With r²SCAN, we obtain for Ni2PdSn4 (C2/m, no. 12) a DOS near EF (about ±0.4 eV) of 0.341 states/eV per atom.
With HSE06, we obtain for In on the Al site in Heusler TiCu2Al (1 in 8) a DOS near EF (about ±0.4 eV) of 0.309 states/eV per atom.
Calculations on W3Mo3Ni2 (P4mm) with r²SCAN yield a DOS near EF (about ±0.4 eV) of 0.825 states/eV per atom.
Calculations on a neutral vacancy on the W sublattice (site 3 of 3) in TaW3Se7Te (P3m1, no. 156) (48-atom cell) with HSE06 yield a DOS near EF (about ±0.4 eV) of 0.357 states/eV per atom.
With HISS, we obtain for a neutral vacancy on the Te sublattice (site 3 of 3) in Sc5SbTe5 (P-1, no. 2) (33-atom cell) a DOS near EF (about ±0.4 eV) of 0.356 states/eV per atom.
With r²SCAN, we obtain for Fe on the Ni site (8-fold site) in CaCu5-type YbNi5 (1 in 30) (remark: 4f moments left out) a DOS near EF (about ±0.4 eV) of 0.984 states/eV per atom, a DOS spin polarization near EF of -61.57 %, a net spin magnetization integrated over the cell of 16.95 μ_B and a largest local spin magnetic moment μ_spin of 2.979 μ_B.
Calculations on neutral Ni on the Si site in Mg2Ni3Si (R-3m, no. 166) (24-atom cell) with r²SCAN yield a DOS near EF (about ±0.4 eV) of 0.593 states/eV per atom.
With HISS, we obtain for Ca substituting for Rh in Ti2Rh (I4/mmm) (1 in 9) a DOS near EF (about ±0.4 eV) of 0.419 states/eV per atom.
Calculations on Ge7C (Pmm2, no. 25) with AM05 yield a DOS near EF (about ±0.4 eV) of 0.090 states/eV per atom.
With r²SCAN, we obtain for W3Mo3Cr2N8 (P3m1, no. 156) a DOS near EF (about ±0.4 eV) of 0.493 states/eV per atom.
Calculations on TiMoSi (P31m, no. 157) with optB88-vdW yield a DOS near EF (about ±0.4 eV) of 0.845 states/eV per atom.
Calculations on a neutral vacancy on the Mn sublattice in MnPt2Cu5 (Pbam, no. 55) (32-atom cell) with r²SCAN yield a DOS near EF (about ±0.4 eV) of 0.339 states/eV per atom, a DOS spin polarization near EF of 0.18 %, a net spin magnetization integrated over the cell of 4.787 μ_B and a largest local spin magnetic moment μ_spin of 4.106 μ_B.
With HSE06, we obtain for Hf on the W site in WGe2 (I4/mmm, no. 139) (1 in 9) a DOS near EF (about ±0.4 eV) of 0.210 states/eV per atom.
With r²SCAN, we obtain for a neutral Ga vacancy (next to 8 Ga, 2 Sr and 2 Zn) in SrZn3Ga9 (P-1) (26-atom cell) a DOS near EF (about ±0.4 eV) of 0.335 states/eV per atom.
Calculations on IrAu8 (I4/mmm) with AM05 yield a DOS near EF (about ±0.4 eV) of 0.576 states/eV per atom.
Calculations on Hf2ZrTi7Zn10 (I4mm, no. 107) with r²SCAN yield a DOS near EF (about ±0.4 eV) of 0.583 states/eV per atom and a mixing energy relative to HfZr4Zn5 and HfTi4Zn5 in the P4/mmm structure of 4.333 meV atom⁻¹.
With LDA, we obtain for TiSnTaSe6 (P3m1, no. 156) a DOS near EF (about ±0.4 eV) of 0.368 states/eV per atom.
Calculations on a neutral vacancy on the Na sublattice (site 4 of 5) in Na8Cu5O10 (Cm, no. 8) (46-atom cell) with r²SCAN yield a DOS near EF (about ±0.4 eV) of 0.178 states/eV per atom, a DOS spin polarization near EF of 80.94 %, a net spin magnetization integrated over the cell of 5 μ_B and a largest local spin magnetic moment μ_spin of 0.544 μ_B.
Calculations on Pd4Cu3In2 (C2/m, no. 12) with r²SCAN yield a DOS near EF (about ±0.4 eV) of 0.347 states/eV per atom.
Calculations on In substituting for Al in CoPtNi2Al4 (I4/mmm) (1 in 16) with HISS yield a DOS near EF (about ±0.4 eV) of 0.171 states/eV per atom, a DOS spin polarization near EF of 22.86 %, a net spin magnetization integrated over the cell of 8.321 μ_B and a largest local spin magnetic moment μ_spin of 1.690 μ_B.
Calculations on a neutral V vacancy (next to 4 C and 2 N) in Hf2V2C3N (Pmmm) (32-atom cell) with r²SCAN yield a DOS near EF (about ±0.4 eV) of 0.445 states/eV per atom.
With HISS, we obtain for Ni on the Co site in L12 CoPt3 (1 in 8) a DOS near EF (about ±0.4 eV) of 0.484 states/eV per atom, a DOS spin polarization near EF of -2.19 % and a largest local spin magnetic moment μ_spin of 2.507 μ_B.
With r²SCAN, we obtain for neutral Fe on the Co site (site 2 of 2) in Fe4Co3 (I4/mmm, no. 139) (35-atom cell) a DOS near EF (about ±0.4 eV) of 0.375 states/eV per atom, a DOS spin polarization near EF of -30.47 %, a net spin magnetization integrated over the cell of 85.79 μ_B and a largest local spin magnetic moment μ_spin of 3.080 μ_B.
Calculations on a neutral vacancy on the Ni sublattice in gersdorffite-P213 (NiAsS) (24-atom cell) with BEEF-vdW yield a DOS near EF (about ±0.4 eV) of 0.429 states/eV per atom.
With vdW-DF-C09, we obtain for Sn on the In site (7-fold site) in Au5In3 (Cmcm, no. 63) (1 in 12) a DOS near EF (about ±0.4 eV) of 0.315 states/eV per atom.
With r²SCAN, we obtain for Ag on the Ge site (next to 6 Pd and 3 Ti) in TiPdGe (P-62m, no. 189) (1 in 9) (remark: doubtful: the average over energy may be far from the value at the Fermi level itself, and can even change the other way) a DOS near EF (about ±0.4 eV) of 0.634 states/eV per atom.
With PBEsol, we obtain for ReCoSi (P-62m) a DOS near EF (about ±0.4 eV) of 0.849 states/eV per atom.
With LDA, we obtain for Cd substituting for Ti in delta′-Ti2N (I41/amd) (1 in 20) a DOS near EF (about ±0.4 eV) of 0.550 states/eV per atom.
Calculations on P substituting for S (site 3 of 3) in Pt2S3 (C2/m) (1 in 18) with GFN1-xTB (tight binding) yield a DOS near EF (about ±0.4 eV) of 0.263 states/eV per atom.
Calculations on a neutral Ca vacancy in Ca2ScPt4Si3 (C222) (30-atom cell) with MS0 (remark: doubtful: the average over energy may be far from the value at the Fermi level itself, and can even change the other way) yield a DOS near EF (about ±0.4 eV) of 0.530 states/eV per atom.
With PBEsol+D3(BJ), we obtain for Ga on the Sn site in Au3SnSb2 (I4/mmm, no. 139) (1 in 5) a DOS near EF (about ±0.4 eV) of 0.437 states/eV per atom.
With LDA, we obtain for ZrAg2In (Fm-3m, no. 225) a DOS near EF (about ±0.4 eV) of 0.402 states/eV per atom.